DFT results

Compound & Case & Theory & Remark & Result \\
\hline
a-GaZnO (Ga:Zn = 5:1) & Ga atom (bonded to 5 O; 2.34 Å from the defect) at interstitial H (charge +1; as a hydroxyl; nearest metals Ga at 2.3 Å, Ga at 2.4 Å, Ga at 2.5 Å, Ga at 2.6 Å and Ga at 3.4 Å) & r2SCAN & such values missed their lab check; a learned potential made the glass; includes a lasting rearrangement of the glass & C_Q (e²qQ/h) of ⁷¹Ga -14.0 MHz; electric-field-gradient (EFG) asymmetry η 0.30 \\
a-InGaO (In:Ga = 1:5) & Ga atom (bonded to 5 O; 3.54 Å from the defect) at interstitial H (charge -1; as a hydroxyl; nearest metals Ga at 2.4 Å, Ga at 2.7 Å, In at 2.7 Å, Ga at 2.8 Å and In at 3.2 Å) & r2SCAN & such values missed their lab check; a learned potential made the glass; it may ionize in a larger cell; metals trap two of the electrons, and in HSE06 such forms are almost never as stable as charge +1 & C_Q (e²qQ/h) of ⁷¹Ga 8.2 MHz; electric-field-gradient (EFG) asymmetry η 0.55 \\
amorphous In-Ga oxide (In:Ga = 1:2) & Ga atom (bonded to 4 O at 1.85 to 1.90 Å), defect-free, quenched sample 5 & r²SCAN with semicore states & such values missed their lab check; a learned potential made the glass & C_Q (e²qQ/h) of ⁷¹Ga 17.7 MHz \\
a-GaZnO (Ga:Zn = 2:1) & Ga atom (bonded to 4 O and 1 H; to 4 O without the defect; 1.82 Å from the defect) at an O vacancy with one H 2.3 Å away (charge -1; as H on metal; the missing O was bonded to 2 Ga and 1 Zn; the metals nearest to the vacant site are Zn at 1.2 Å, Ga at 1.7 Å, Ga at 2.5 Å, Ga at 3.0 Å and Ga at 3.1 Å) & LAK on r²SCAN geometries & such values missed their lab check; a learned potential made the glass; metals trap two of the electrons & C_Q (e²qQ/h) of ⁷¹Ga -5.3 MHz \\
amorphous Ga2O3 & Ga atom (bonded to 5 O; 3.21 Å from the defect) at an O vacancy holding one H (charge +1; as H on metal; the missing O was bonded to 3 Ga; nearest metals Ga at 1.8 Å, Ga at 2.1 Å, Ga at 2.4 Å, Ga at 3.2 Å and Ga at 3.5 Å) & LAK on r²SCAN geometries & such values missed their lab check; a learned potential made the glass & C_Q (e²qQ/h) of ⁷¹Ga -15.3 MHz \\
non-crystalline In–Ga–Zn oxide with [In]:[Ga]:[Zn] = 2:3:1 & Ga atom (bonded to 5 O; 3.62 Å from the defect) at an O vacancy holding one H (charge -1; as H on metal; the missing O was bonded to 1 In, 2 Ga and 1 Zn; nearest metals In at 1.6 Å, Ga at 2.0 Å, Ga at 2.1 Å, Zn at 2.7 Å and Ga at 3.5 Å) & HSE06 on r²SCAN geometries & such values missed their lab check; a learned potential made the glass; it may ionize in a larger cell; metals trap two of the electrons, and in HSE06 such forms are almost never as stable as charge +1 & C_Q (e²qQ/h) of ⁷¹Ga 9.9 MHz \\
a-InGaO (In:Ga = 1:1) & Ga atom (bonded to 4 O; 2.55 Å from the defect) at interstitial H (charge -1; as a hydroxyl; nearest metals Ga at 2.3 Å, Ga at 2.6 Å, In at 2.6 Å, In at 2.9 Å and Ga at 3.1 Å) & HSE06 on r²SCAN geometries & such values missed their lab check; a learned potential made the glass; metals trap two of the electrons, and in HSE06 such forms are almost never as stable as charge +1; includes a lasting rearrangement of the glass & C_Q (e²qQ/h) of ⁷¹Ga 14.6 MHz \\
non-crystalline In–Ga–Zn oxide with [In]:[Ga]:[Zn] = 1:3:2 & Ga atom (bonded to 4 O; 2.74 Å from the defect) at an O vacancy (charge +2; the missing O was bonded to 2 Ga; nearest metals Ga at 1.6 Å, Ga at 2.7 Å, Zn at 2.8 Å, Ga at 3.1 Å and In at 3.5 Å) & r2SCAN & such values missed their lab check; a learned potential made the glass; includes a lasting rearrangement of the glass & C_Q (e²qQ/h) of ⁷¹Ga -7.8 MHz; electric-field-gradient (EFG) asymmetry η 0.50 \\
amorphous Ga-Zn oxide (Ga:Zn = 1:1) & Ga atom (bonded to 4 O at 1.82 to 1.88 Å) (the highest in coupling of 3 such), defect-free, quenched sample 5 & LAK on r²SCAN geometries & such values missed their lab check; a learned potential made the glass & C_Q (e²qQ/h) of ⁷¹Ga 9.3 MHz \\
non-crystalline In–Ga–Zn oxide with [In]:[Ga]:[Zn] = 1:4:1 & Ga atom (bonded to 4 O; 3.97 Å from the defect) at an O vacancy (charge +2; the missing O was bonded to 2 Ga and 1 Zn; nearest metals Zn at 2.0 Å, Ga at 2.4 Å, Ga at 3.0 Å, Zn at 3.5 Å and In at 3.6 Å) & LAK on r²SCAN geometries & such values missed their lab check; a learned potential made the glass & C_Q (e²qQ/h) of ⁷¹Ga 23.8 MHz \\
amorphous InGaZnO4 generated with a cooling rate of 3 K/ps & Ga atom (bonded to 5 O; 2.60 Å from the defect) at interstitial H (charge +1; as a hydroxyl; nearest metals Ga at 2.3 Å, Ga at 2.6 Å, In at 2.8 Å, Zn at 2.9 Å and In at 3.0 Å) & LAK on r²SCAN geometries & such values missed their lab check; a learned potential made the glass; includes a lasting rearrangement of the glass; the sign means little, as η is near 1 & C_Q (e²qQ/h) of ⁷¹Ga 5.8 MHz \\
a-GaZnO (Ga:Zn = 1:2) & Ga atom (bonded to 4 O; 3.58 Å from the defect) at interstitial H (charge -1; as a hydroxyl; nearest metals Ga at 2.3 Å, Zn at 2.4 Å, Zn at 2.6 Å, Zn at 2.7 Å and Zn at 3.0 Å) & LAK on r²SCAN geometries & such values missed their lab check; a learned potential made the glass; metals trap two of the electrons, and in HSE06 such forms are almost never as stable as charge +1; includes a lasting rearrangement of the glass & C_Q (e²qQ/h) of ⁷¹Ga -23.7 MHz \\
a-InGaO (In:Ga = 2:1) & Ga atom (bonded to 5 O; 3.66 Å from the defect) at an O vacancy (charge 0; the missing O was bonded to 2 In and 1 Ga; nearest metals Ga at 1.6 Å, In at 1.9 Å, In at 2.6 Å, Ga at 3.1 Å and In at 3.6 Å) & LAK on r²SCAN geometries & such values missed their lab check; a learned potential made the glass & C_Q (e²qQ/h) of ⁷¹Ga -8.4 MHz \\
non-crystalline In–Ga–Zn oxide with [In]:[Ga]:[Zn] = 1:3:6 & Ga atom (with a share of the trapped electrons; neighbours O at 1.89, 1.93 and 1.95 Å; nearest metal Zn at 2.55 Å; 2.29 Å from the defect) at interstitial H (charge -1; as a hydroxyl; nearest metals Ga at 2.3 Å, Zn at 2.3 Å, Zn at 2.6 Å, Zn at 2.7 Å and Zn at 2.8 Å) & LAK on r²SCAN geometries & such values missed their lab check; a learned potential made the glass; metals trap two of the electrons, and in HSE06 such forms are almost never as stable as charge +1; the sign means little, as η is near 1 & C_Q (e²qQ/h) of ⁷¹Ga -21.4 MHz; electric-field-gradient (EFG) asymmetry η 0.87 \\
non-crystalline In–Ga–Zn oxide with [In]:[Ga]:[Zn] = 3:2:1 & Ga atom (neighbours O at 1.85, 1.87, 1.88 and 2.24 Å; H at 1.71 Å; nearest metal In at 3.02 Å; 1.71 Å from the defect) at an O vacancy holding two H (charge 0; as two H on metals; the missing O was bonded to 1 In and 2 Ga; nearest metals Ga at 2.1 Å, In at 2.1 Å, Ga at 2.4 Å, Ga at 3.2 Å and In at 3.7 Å) & r2SCAN & such values missed their lab check; a learned potential made the glass & C_Q (e²qQ/h) of ⁷¹Ga -5.1 MHz; electric-field-gradient (EFG) asymmetry η 0.59 \\
non-crystalline In–Ga–Zn oxide with [In]:[Ga]:[Zn] = 1:2:1 & Ga atom (bonded to 5 O; 3.70 Å from the defect) at interstitial H (charge -1; as a hydroxyl; nearest metals Zn at 2.2 Å, Ga at 2.2 Å, In at 2.7 Å, Zn at 2.8 Å and Ga at 3.1 Å) & r2SCAN & such values missed their lab check; a learned potential made the glass; metals trap two of the electrons, and in HSE06 such forms are almost never as stable as charge +1 & C_Q (e²qQ/h) of ⁷¹Ga 19.2 MHz; electric-field-gradient (EFG) asymmetry η 0.37 \\